Relaxed structures from a DFT study of interstitial Pd in HfZrO4 (P21)

They can include metastable forms and reference structures, such as a clean host or a free molecule. Learned potentials proposed many of the starting structures, and made any amorphous part.

A periodic cell (Hf16O64PdZr16, charge -4), relaxed in DD-RSH-CAM with forces of up to 0.20 eV/Å left:
97
Lattice="-0.0046 0 10.5321 10.0993 0 5.2652 -0.0023 10.1551 5.266" pbc="T T T"
Pd 1.798 0.461 2.439
Zr 1.141 2.898 2.482
O 2.801 3.424 3.467
O 5.251 1.316 3.904
O 0.162 1.379 3.865
O 0.136 6.388 3.873
O 0.092 3.904 4.172
O 7.832 0.723 4.584
O 2.872 5.755 4.629
O 2.908 0.719 4.671
Hf 3.837 2.546 5.132
Hf 1.164 0.01 5.426
Hf 6.2 0.042 5.514
Hf 1.182 5.109 5.566
O 1.917 7.927 5.822
O 7.175 3.268 6.016
O 2.177 3.219 6.067
O 4.851 1.337 6.522
O 9.864 1.365 6.496
O 4.873 6.395 6.485
O 4.865 3.869 6.759
O 2.138 0.567 7.241
O 7.201 0.753 7.239
O 7.21 5.828 7.205
O 2.151 5.774 7.264
Zr 1.207 7.759 7.717
Zr 6.175 2.557 7.798
Zr 6.244 7.605 7.769
Zr 1.282 2.448 7.921
Zr 8.983 0.046 8.021
Zr 8.861 5.131 8.135
Zr 3.849 5.177 8.119
Zr 4.052 10.074 8.071
O 3.099 8.104 8.547
O 2.868 3.501 8.645
O 7.923 8.332 8.625
O 7.875 3.317 8.65
O 0.159 6.391 9.136
O 5.089 1.27 9.151
O 5.272 6.354 9.176
O 0.16 3.824 9.404
O 5.208 3.806 9.421
O 0.076 8.925 9.378
O 5.299 8.899 9.391
O 2.267 1.452 9.58
O 7.866 0.797 9.819
O 7.858 5.841 9.861
O 2.87 5.853 9.916
Hf 8.923 2.552 10.426
Hf 3.872 7.629 10.393
Hf 8.926 7.649 10.386
Hf 3.725 2.558 10.452
Hf 6.2 0.017 10.672
Hf 1.118 5.186 10.686
Hf 6.199 5.073 10.755
O 2.123 8.321 11.156
O 7.175 8.338 11.248
O 7.244 3.312 11.296
O 2.175 3.519 11.336
O 4.929 1.308 11.719
O 9.935 1.28 11.713
O 9.846 6.335 11.781
O 4.857 6.37 11.769
O 9.734 8.888 11.833
O 4.831 8.937 11.984
O 4.85 3.847 12.052
O 9.932 3.804 12.053
O 7.219 0.781 12.45
O 2.07 5.799 12.504
O 7.212 5.793 12.498
Zr 6.2 2.576 13.038
Zr 1.127 7.63 12.982
Zr 6.244 7.635 13.01
Zr 8.863 0.005 13.292
Zr 8.928 5.088 13.353
Zr 3.805 5.153 13.388
Zr 3.811 10.052 13.456
O 2.968 8.048 13.681
O 7.846 3.329 13.928
O 7.94 8.338 13.853
O 10.004 1.332 14.277
O 5.205 6.353 14.412
O 5.402 8.842 14.524
O 0.189 8.907 14.504
O 5.182 3.834 14.646
O 7.87 5.839 15.123
O 3.318 9.662 15.435
Hf 8.876 7.645 15.623
Hf 3.817 7.651 15.605
Hf 8.875 2.523 15.656
Hf 1.352 10.026 15.872
Hf 6.185 5.08 15.988
O 7.277 8.413 16.553
O 9.875 6.433 17.028
O 9.783 3.944 17.196
O 4.983 8.874 17.234
O 9.898 8.927 17.199

A periodic cell (Hf16O64PdZr16, charge +3, atomic moments summing to 0.9 μB), relaxed in r2SCAN with forces of up to 0.36 eV/Å left:
97
Lattice="-0.0046 0 10.5321 10.0993 0 5.2652 -0.0023 10.1551 5.266" pbc="T T T"
O 2.241 0.852 1.797
Zr 1.178 2.553 2.503
Zr 3.879 0.049 2.742
O 2.868 3.222 3.415
O 0.207 1.285 3.845
O 5.223 1.273 3.835
O 0.231 6.351 3.866
O 0.183 3.819 4.078
O 2.859 0.699 4.516
O 2.811 5.891 4.702
Hf 3.843 2.445 5.182
Hf 1.12 5.089 5.485
O 2.222 3.335 5.99
O 7.314 3.284 6.019
O 2.218 8.399 5.982
O 4.907 1.209 6.431
O 4.864 6.335 6.442
O 9.923 1.291 6.472
O 4.955 3.764 6.832
O 7.264 0.716 7.14
O 2.21 0.751 7.117
O 2.132 5.795 7.246
O 7.233 5.817 7.216
Zr 1.179 2.541 7.707
Zr 6.324 2.476 7.734
Zr 1.192 7.64 7.722
Zr 6.239 7.628 7.728
Zr 8.952 0.013 8.048
Zr 3.87 5.055 7.984
Zr 8.94 5.113 8.08
O 2.88 3.2 8.577
O 7.96 8.347 8.603
O 2.894 8.377 8.58
O 7.868 3.364 8.703
O 5.207 1.24 9.048
O 5.152 6.359 9.043
O 0.2 1.269 9.122
O 0.157 6.372 9.143
O 0.165 3.81 9.331
O 0.2 8.9 9.308
O 5.29 8.924 9.272
O 5.103 3.824 9.581
O 2.824 0.585 9.716
O 7.889 0.798 9.772
O 2.685 5.913 9.809
O 7.957 5.888 9.817
Hf 3.794 2.251 10.221
Hf 8.964 7.662 10.346
Hf 3.918 7.751 10.274
Hf 8.951 2.538 10.371
Hf 6.261 0.002 10.675
Hf 6.436 5.031 10.696
Hf 0.937 5.12 10.671
Hf 1.184 10.142 10.686
Hf 6.278 10.142 10.666
O 2.27 3.368 11.144
Pd 3.68 4.839 11.12
O 2.242 8.377 11.248
O 7.289 8.373 11.231
O 7.3 3.286 11.286
O 4.905 6.363 11.553
O 4.903 1.316 11.684
O 9.921 1.267 11.71
O 9.893 6.375 11.747
O 9.909 3.819 11.946
O 4.909 8.834 11.875
O 9.934 8.909 11.907
O 5.005 3.944 12.281
O 7.238 0.723 12.424
O 7.228 5.827 12.447
O 2.173 5.693 12.486
Zr 1.207 7.644 13.006
Zr 6.283 7.629 13.01
Zr 6.283 2.5 13.06
Zr 3.881 10.075 13.219
Zr 8.939 0 13.295
Zr 8.906 5.105 13.337
Zr 3.847 5.042 13.742
O 2.948 8.244 13.846
O 7.909 3.306 13.923
O 7.948 8.352 13.874
O 5.281 6.354 14.432
O 0.232 8.892 14.557
O 5.276 8.898 14.562
O 5.173 3.784 14.84
O 7.906 0.772 15.047
O 7.923 5.836 15.118
Hf 8.919 2.515 15.62
Hf 8.916 7.657 15.625
Hf 3.914 7.681 15.662
Hf 6.286 5.072 16.031
Hf 1.134 10.141 15.966
O 7.261 8.394 16.494
O 9.876 6.386 17.036
O 9.943 3.818 17.209
O 4.876 8.911 17.171
O 9.949 8.893 17.177

A periodic cell (Hf16O64PdZr16, charge -1, atomic moments summing to 0.9 μB), relaxed in r2SCAN with forces of up to 0.22 eV/Å left:
97
Lattice="-0.0046 0 10.5321 10.0993 0 5.2652 -0.0023 10.1551 5.266" pbc="T T T"
O 2.171 0.657 1.927
Zr 1.222 2.582 2.341
O 5.208 1.362 3.925
O 0.178 6.356 3.931
O 0.221 3.867 4.07
O 7.911 0.771 4.56
Pd 1.924 1.78 4.639
Hf 4.169 2.787 5.139
Hf 6.219 0.068 5.44
Hf 1.205 5.122 5.446
O 7.263 3.316 5.943
O 2.191 8.354 5.928
O 2.379 3.461 6.032
O 9.962 1.291 6.353
O 4.873 1.383 6.495
O 4.877 6.433 6.489
O 4.972 3.953 6.699
O 7.223 0.788 7.18
O 2.134 5.791 7.207
O 7.242 5.833 7.209
O 2.191 0.664 7.255
Zr 1.232 2.545 7.718
Zr 1.201 7.635 7.716
Zr 6.257 7.69 7.747
Zr 6.277 2.63 7.761
Zr 8.891 0.01 8.016
Zr 3.947 0.073 8.092
Zr 8.948 5.104 8.089
Zr 3.861 5.176 8.099
Zr 3.847 10.143 8.178
O 3.03 8.065 8.438
O 2.947 3.246 8.581
O 7.942 3.324 8.634
O 8 8.329 8.616
O 10.042 1.421 8.891
O 0.213 1.296 9.088
O 0.22 6.381 9.15
O 5.282 1.345 9.151
O 5.266 6.406 9.16
O 0.246 3.841 9.316
O 5.274 3.88 9.326
O 5.428 8.924 9.278
O 0.239 8.926 9.358
O 7.881 0.748 9.84
O 7.909 5.873 9.85
O 2.909 0.773 9.854
O 2.906 5.771 9.876
O 3.217 9.786 10.126
Hf 3.905 7.724 10.322
Hf 8.968 2.514 10.356
Hf 3.927 2.601 10.358
Hf 8.929 7.665 10.382
Hf 1.215 0.018 10.672
Hf 6.222 0.065 10.737
Hf 1.188 5.127 10.71
Hf 6.232 5.143 10.705
Hf 1.296 9.803 10.904
O 2.217 3.286 11.173
O 7.281 3.311 11.226
O 2.125 7.952 11.31
O 7.297 8.44 11.272
O 9.896 1.207 11.726
O 4.873 6.441 11.747
O 4.883 1.362 11.753
O 9.907 6.367 11.754
O 9.988 3.798 11.922
O 4.899 3.889 11.908
O 9.94 8.914 11.938
O 4.936 8.958 11.964
O 7.205 0.737 12.486
O 2.103 5.652 12.544
O 7.229 5.817 12.474
Zr 6.259 2.601 12.965
Zr 6.261 7.668 13.014
Zr 1.229 7.531 13.135
Zr 8.935 0.034 13.33
Zr 8.963 5.095 13.317
Zr 3.913 5.168 13.325
O 8.005 3.255 13.838
O 3.034 3.371 13.839
O 7.977 8.322 13.904
O 2.944 8.373 13.866
O 5.277 6.443 14.445
O 5.413 3.958 14.538
O 0.212 8.907 14.625
O 5.284 8.964 14.608
O 7.969 5.84 15.099
O 2.859 5.924 15.095
Hf 8.948 2.576 15.605
Hf 8.954 7.631 15.654
Hf 3.915 7.698 15.651
Hf 6.296 5.202 15.999
O 7.277 8.39 16.511
O 9.893 6.34 17.039
O 9.887 3.831 17.167
O 4.87 8.972 17.205
O 9.948 8.809 17.302
